Relaxed structures from a DFT study of Zn on Hf's site near the interface of amorphous HfO2 on amorphous InGa3Zn2O8

They can include metastable forms and reference structures, such as a clean host or a free molecule. Learned potentials proposed many of the starting structures, and made any amorphous part.

A periodic cell (Ga60Hf79In20O320Zn41), relaxed in HSE06:
520
Lattice="11 11 0 -11 11 0 0 0 25.96" pbc="T T T"
O -4.705 8.392 0.019
O 6.27 8.412 0.009
Ga 0.85 4.847 0.188
Ga 0.851 15.838 0.199
O 0.62 1.335 0.375
O 0.627 12.327 0.382
Ga -9.191 9.338 0.566
Ga 1.806 9.339 0.56
O 4.291 10.989 0.645
O 4.49 5.77 0.717
O -6.705 10.982 0.663
O 4.512 16.739 0.731
O 0.577 7.996 0.787
O 0.532 19.04 0.823
O -0.737 5.83 0.948
O -7.548 8.454 0.915
O 3.455 8.474 0.905
O -0.73 16.827 0.948
Zn -6.24 12.889 1.002
Zn 4.757 12.891 0.985
In -1.276 2.436 1.093
In -1.276 13.441 1.096
O -3.293 9.969 1.325
O 7.701 9.963 1.316
O 1.824 5.492 1.671
O -3.809 5.864 1.712
Zn -3.724 11.855 1.712
Zn 7.28 11.854 1.707
O 1.833 16.51 1.669
O -3.83 16.851 1.72
Zn -3.907 7.968 1.793
Zn 7.073 7.965 1.782
In 9.775 9.815 1.826
In -1.221 9.826 1.851
O 1.014 10.345 1.932
O -9.975 10.363 1.926
Ga -6.494 9.773 2.099
Ga 4.508 9.779 2.083
Ga -9.608 12.289 2.128
Ga 1.393 12.294 2.13
O -4.768 13.59 2.143
O 6.213 13.623 2.139
Zn 5.715 15.583 2.099
O -7.856 13.021 2.182
O 3.148 13.028 2.17
Zn -5.245 15.547 2.178
Ga 0.515 6.761 2.265
O -1.945 7.796 2.337
Ga 0.509 17.767 2.267
O -1.97 18.786 2.323
O 0.575 3.018 2.389
In 3.473 6.765 2.438
O 0.59 14.039 2.372
O -2.114 3.716 2.548
Ga -2.098 5.599 2.537
O -1.645 11.866 2.468
O 9.336 11.862 2.461
O -2.116 14.719 2.544
Ga -2.111 16.602 2.543
In 3.461 17.772 2.467
Zn 2.619 3.841 2.686
Zn 2.634 14.844 2.693
O -5.773 8.074 2.857
O 5.226 8.085 2.854
O -5.24 11.043 2.999
O 5.774 11.062 2.98
O 1.721 7.85 3.13
O 1.71 18.851 3.15
O 4.224 4.907 3.352
O 3.339 10.185 3.446
O 4.235 15.925 3.369
O -0.403 5.778 3.546
O -7.676 10.156 3.453
O -0.408 16.79 3.544
Zn 7.546 13.866 3.63
Ga -9.512 9.662 3.715
Ga 1.52 9.657 3.718
Zn -6.98 11.993 3.711
Zn 4.049 12.021 3.699
Zn -3.41 13.819 3.656
Ga 0.177 4.059 3.893
Ga 0.18 15.074 3.88
O -0.708 9.655 3.993
O 1.182 11.763 4.047
O -0.696 20.648 3.955
O -9.826 11.751 4.063
O -2.81 6.063 4.288
O -2.82 17.068 4.285
In -1.941 7.964 4.49
Ga -4.239 10.675 4.476
Ga 6.759 10.663 4.458
In -0.903 11.812 4.504
In 10.099 11.797 4.489
In -1.947 18.965 4.473
O 1.908 4.277 4.552
O 1.913 15.272 4.55
Ga -5.522 7.89 4.699
Ga 5.463 7.872 4.704
O -3.882 8.906 4.657
O 7.105 8.899 4.66
O 3.498 6.908 4.845
O -2.981 12.027 4.897
O 8.043 11.978 4.93
O 3.472 17.904 4.884
O -0.734 2.954 5.043
O -0.735 13.975 5.02
O -4.466 14.634 4.992
Ga 3.464 5.07 5.144
O 6.604 14.59 5.091
Ga 3.466 16.061 5.158
O -7.33 12.894 5.312
O 3.7 12.997 5.262
Ga -3.764 5.205 5.561
O 1.636 9.286 5.56
Ga -3.767 16.192 5.562
O 1.63 20.351 5.576
O 5.917 6.448 5.727
O -5.069 6.467 5.725
O -5.09 11.259 5.987
O 5.902 11.263 5.963
In 1.912 12.29 5.994
Ga 2.784 8.018 6.105
In -9.102 12.168 6.051
Zn -5.945 13.919 6.123
Ga 2.786 19.074 6.1
Zn 5.086 13.91 6.189
O -6.402 8.721 6.283
O 4.591 8.698 6.314
O -1.25 7.883 6.441
O -1.259 18.936 6.416
O -0.186 0.325 6.54
O -0.132 11.33 6.506
Zn 0.035 9.318 6.648
Zn 0.035 20.325 6.693
Ga -0.517 3.369 6.813
O 4.053 4.536 6.812
Ga 7.499 12.108 6.765
Ga -3.511 12.174 6.771
Ga -0.563 14.466 6.79
O 4.103 15.563 6.827
Ga -6.225 10.39 7.089
Ga 4.772 10.381 7.075
O -0.358 16.237 7.137
O -2.974 16.143 7.232
O -0.391 5.12 7.269
O -2.996 5.168 7.261
O 3.076 11.043 7.331
O 1.039 13.667 7.296
O 1.061 2.577 7.36
Zn 5.685 7.244 7.423
Zn -5.327 7.29 7.406
O -7.94 10.961 7.44
O -1.904 13.317 7.463
O -4.69 13.392 7.504
Ga -1.828 17.59 7.545
O -1.878 2.321 7.601
Ga -1.794 6.563 7.593
O -2.629 10.725 7.637
O 6.367 13.326 7.575
O 2.107 7.36 7.671
O 2.096 18.548 7.718
O 8.352 10.773 7.794
Ga -1.062 11.689 8.107
O 7.442 7.641 8.2
Ga 9.972 11.638 8.224
Zn 0.957 16.984 8.225
Zn 0.988 5.848 8.286
O -3.582 7.627 8.258
O 0.538 9.752 8.568
O -5.21 10.264 8.589
O 5.825 10.388 8.566
In -3.284 3.615 8.709
Ga 4.266 4.678 8.732
O 0.437 20.892 8.675
Ga -3.473 9.441 8.774
Ga 7.469 9.399 8.822
Ga 2.267 10.377 8.846
In -3.256 14.554 8.798
Ga 4.266 15.73 8.756
O -6.415 6.73 8.903
O 4.587 6.665 8.904
Ga -8.743 10.358 8.986
Zn 1.828 13.696 8.966
Zn 1.812 2.672 9.056
Zn -5.459 12.556 9.12
O 3.835 13.932 9.105
O -0.73 18.002 9.109
O -0.767 6.851 9.196
Zn 5.57 12.477 9.161
O -7.199 13.904 9.165
Ga 2.888 7.395 9.412
O 3.496 9.185 9.524
O -4.953 15.627 9.466
O 6.061 15.706 9.533
Ga 2.882 18.445 9.454
O 2.424 5.456 9.612
O 2.398 16.549 9.56
O -3.595 12.627 9.657
O -7.523 9.21 9.799
Ga -0.18 8.706 9.921
O 2.072 11.825 9.919
O -0.866 11.964 9.908
O -1.665 15.209 9.934
O -1.963 9.28 9.979
O -8.986 11.811 10.03
Ga -0.277 19.745 9.985
In -4.575 6.702 10.136
O 8.941 9.372 10.114
O 9.962 12.021 10.066
O 7.211 13.083 10.128
In 6.396 6.572 10.176
O -2.148 4.192 10.492
O 6.415 8.791 10.462
O -4.443 8.896 10.53
Ga -1.37 16.883 10.516
O 1.381 7.807 10.557
O 1.331 18.882 10.589
Ga -1.398 5.876 10.687
Ga -5.992 9.937 10.668
Ga 4.872 9.865 10.661
O -6.096 11.741 10.705
O 4.871 11.684 10.738
O 1.293 14.232 10.731
O 1.198 3.178 10.81
Ga -2.486 11.985 10.884
Ga 8.341 11.921 10.996
Zn 0.638 11.482 11.108
In 3.433 13.107 11.104
O -2.763 17.856 11.099
Zn -10.444 11.505 11.206
In -7.558 13.064 11.19
O -2.78 6.891 11.259
Ga 1.925 4.857 11.43
Ga 1.914 15.943 11.373
Ga -2.856 8.797 11.605
Ga 7.941 8.802 11.638
O 3.592 15.133 11.636
O 0.019 5.328 11.68
O 0.14 9.627 11.723
Zn 7.325 14.469 11.679
O 0.002 16.405 11.665
O 3.611 4.055 11.803
In -0.524 14.243 11.832
O 0.072 20.649 11.836
O 5.287 6.549 11.927
O -5.754 6.65 11.872
O -2.297 13.357 12.03
In -0.627 3.125 12.069
O -2.655 10.666 12.225
O 7.634 10.698 12.171
Ga 1.094 8.103 12.439
O 4.424 9.321 12.355
O 8.461 13.051 12.512
Ga 4.847 16.029 12.533
Ga 1.126 19.091 12.471
Ga 4.929 4.968 12.65
O -6.018 9.671 12.568
O 2.067 6.411 12.808
O 0.222 12.301 12.842
O 2.105 17.376 12.778
O 0.131 1.31 12.948
O -8.077 12.05 12.913
O 3.038 12.173 12.887
O 6.133 14.868 13.079
Zn -5.253 7.918 13.213
Zn 5.677 8.049 13.159
Zn -0.841 10.643 13.171
O -0.473 7.443 13.325
O 7.59 8.247 13.322
O 1.197 14.79 13.346
O 1.245 3.792 13.384
O -3.395 8.528 13.388
Zn 10.341 10.454 13.445
Zn 3.385 10.317 13.524
Zn -4.339 10.485 13.541
Zn -3.363 13.727 13.488
O -4.851 14.942 13.504
O -0.37 18.487 13.459
Zn -7.526 10.286 13.582
O -1.38 4.245 13.739
Hf 0.176 5.558 13.834
O -4.821 12.38 13.775
O -1.472 15.325 13.777
Hf 0.13 16.537 13.84
O 2.227 19.682 13.941
O 1.985 8.741 14.026
Hf 7.382 11.836 14.049
Hf 1.786 13.074 14.098
Hf 1.779 2.075 14.152
O 4.223 16.245 14.295
O 4.177 5.341 14.385
Zn -1.97 7.687 14.545
Zn -2.033 18.646 14.512
Hf 3.07 7.012 14.646
O 8.82 10.704 14.697
Hf 3.106 17.892 14.651
O 4.854 7.943 14.922
O -5.53 12.791 14.947
O 5.676 12.857 14.893
O -6.079 7.783 14.95
O -0.375 10.391 15.031
O 6.087 10.472 15.211
Hf 5.316 14.802 15.186
O 0.244 21.471 15.151
O 1.56 5.794 15.32
O 2.866 10.931 15.312
O 8.511 13.141 15.3
O -2.347 13.265 15.26
Hf -5.852 14.867 15.309
O 1.561 16.725 15.311
O -4.978 10.293 15.409
O -7.997 10.834 15.425
O 3.131 13.902 15.477
O -7.902 13.973 15.516
O -3.975 4.908 15.635
O -1.035 5.95 15.575
O -1.011 16.996 15.639
Hf -2.108 4.15 15.69
O 0.668 1.893 15.832
O 0.696 12.787 15.822
Hf -2.11 15.271 15.795
O -4.024 15.968 15.824
O -3.005 7.943 16.13
Hf 1.311 9.503 16.058
Hf 9.928 11.817 16.082
Hf -1.11 12 16.128
O -3.013 18.939 16.138
Hf 4.637 11.564 16.241
Hf 1.538 20.432 16.171
Hf 6.127 8.732 16.361
Hf -6.312 11.405 16.405
O 2.559 7.815 16.527
Hf -4.887 8.592 16.48
O 2.646 18.654 16.577
O -0.134 8.099 16.766
O -0.058 19.095 16.826
O -0.082 4.035 16.936
O -0.083 15.006 16.932
Hf 0.543 6.164 17.028
Hf 0.598 17.178 17.049
Hf 1.838 2.975 17.198
Hf 1.852 13.985 17.164
O 5.272 14.933 17.19
O -5.788 14.974 17.31
O 4.609 9.753 17.394
O -1.219 10.434 17.52
O 9.854 10.388 17.544
O 5.411 7.18 17.59
O -6.35 9.655 17.571
O -2.591 4.251 17.67
O -5.603 7.061 17.65
O 5.949 12.118 17.688
Hf -1.981 8.497 17.833
O 1.887 10.22 17.773
O -5.005 12.118 17.769
O 3.453 12.765 17.837
O -2.582 15.288 17.77
Hf -1.969 19.48 17.814
O -1.45 1.835 17.857
Hf -4.24 5.467 17.874
O -8.984 10.127 17.911
O -7.544 12.745 17.884
O -1.47 12.86 17.912
Hf -4.264 16.524 17.903
O 2.085 4.854 17.972
O 7.251 9.558 18.028
O 2.1 15.828 18.001
O -3.762 9.502 18.105
Hf 3.588 8.051 18.348
Hf -7.411 7.997 18.455
O 1.014 12.822 18.645
O 1.009 1.779 18.673
O -2.844 6.78 18.682
O -2.846 17.805 18.714
Hf -0.957 3.629 18.837
O -0.301 5.735 18.872
Hf -5.777 13.734 18.921
Hf 5.211 13.734 18.86
Hf -0.922 14.638 18.884
O -0.283 16.725 18.883
O 1.624 7.525 18.987
O 1.63 18.506 19.035
Hf 10.123 11.457 19.24
Hf 6.508 10.988 19.345
Hf -0.886 11.433 19.253
Hf 2.616 11.466 19.292
Hf -4.49 10.973 19.413
Hf -8.373 11.469 19.371
O 6.097 15.618 19.535
O 3.793 6.389 19.627
O -0.927 8.394 19.578
O -4.874 15.619 19.602
O -0.921 19.374 19.591
O 3.783 17.352 19.677
O 6.919 13.045 19.83
Hf 1.748 5.628 19.895
O 3.353 9.411 19.945
O -4.076 13.038 19.9
Hf 1.743 16.607 19.937
O -7.629 9.381 20.039
O -6.39 11.897 20.043
O 4.609 11.901 19.983
O 8.424 10.792 20.149
O -2.176 4.483 20.21
O -10.235 10.727 20.209
O 0.777 10.723 20.172
O -2.571 10.783 20.177
O 0.699 3.915 20.306
O 0.71 14.906 20.349
O -2.126 15.478 20.285
Hf -1.59 6.445 20.428
O -1.162 2.086 20.457
Hf 0.882 8.724 20.528
O -1.119 13.056 20.467
O -6.893 14.41 20.479
O 4.115 14.403 20.453
Hf -1.588 17.46 20.451
Hf 0.868 19.727 20.559
O 6.169 9.776 20.989
O -4.817 9.777 21.062
O 2.336 12.557 21.123
Hf 4.684 5.312 21.212
O -8.68 12.583 21.169
Hf 4.688 16.281 21.227
O 0.368 6.756 21.26
O -2.951 7.666 21.333
Hf -3.461 14.334 21.305
Hf 7.571 14.286 21.283
O 0.368 17.746 21.29
O -2.957 18.673 21.344
Hf 0.525 2.327 21.527
Hf 0.551 13.291 21.536
O 2.62 5.584 21.732
Hf 4.357 9.04 21.827
Hf 8.136 9.609 21.847
O 2.621 16.57 21.77
Hf -6.637 9.034 21.878
Hf -2.84 9.593 21.874
O -4.41 4.895 22.032
O -5.726 7.17 22.001
O 5.26 7.19 21.989
O -0.7 9.445 21.97
Hf 4.164 12.985 22.023
O -0.72 20.432 21.976
O 2.282 8.416 22.068
Hf -6.847 13.005 22.068
O -4.433 15.927 22.075
O 2.272 19.415 22.116
O -1.909 5.658 22.424
O -6.827 10.948 22.541
O 4.184 10.944 22.509
O 6.182 13.14 22.494
O -4.837 13.167 22.536
O -1.919 16.691 22.479
O -2.358 2.834 22.943
Hf -3.772 6.656 22.946
O -2.367 13.836 22.943
O -6.82 14.984 22.933
O 4.202 14.96 22.92
Hf -3.779 17.682 22.973
O 0.427 3.481 23.134
Hf 1.623 6.751 23.071
O 0.433 14.461 23.142
Hf 1.623 17.753 23.096
O 0.414 0.938 23.242
O 0.432 11.928 23.24
O -3.737 8.672 23.538
O 7.214 8.71 23.511
O -2.285 10.733 23.53
O 8.696 10.747 23.511
Hf -0.292 10.141 23.785
Hf -0.313 21.147 23.779
Hf -1.391 4.394 23.895
Hf -1.375 15.37 23.885
O 0.341 8.186 23.969
O -6.721 8.91 24.021
O 4.26 8.914 23.983
O -7.855 12.699 24.047
O 3.145 12.692 24.017
O 0.337 19.192 23.988
O 3.092 6.372 24.392
Hf -3.931 13.211 24.415
Hf 7.073 13.197 24.395
O 3.104 17.365 24.414
O 0.304 5.779 24.503
O -5.206 5.968 24.477
O 5.781 5.982 24.482
Hf 3.914 10.841 24.549
O 0.298 16.778 24.514
Hf -7.089 10.844 24.573
Hf 1.24 2.192 24.666
O -2.48 6.478 24.698
O -4.929 11.297 24.676
O 6.059 11.3 24.659
Hf 1.251 13.185 24.672
O -2.528 17.566 24.744
Hf 4.122 4.504 24.82
Hf 4.126 15.49 24.805
O -9.087 10.267 24.963
O 1.902 10.269 24.953
O -2.992 3.896 25.092
O -2.981 14.919 25.089
Hf -3.488 9.971 25.17
Hf 7.5 9.973 25.16
Hf -0.803 7.345 25.401
Hf -6.356 7.456 25.376
Hf 4.627 7.471 25.357
O -5.604 14.011 25.413
O 5.397 14 25.395
Hf -0.813 18.345 25.409
O -0.348 3.496 25.534
O 2.31 3.827 25.473
O -1.372 9.392 25.538
O -0.34 14.487 25.536
O 2.316 14.821 25.472
O -1.386 20.408 25.523
Zn -3.795 5.473 25.816
Zn -3.81 16.48 25.821
O -2.806 12.275 25.88
O 8.182 12.267 25.874
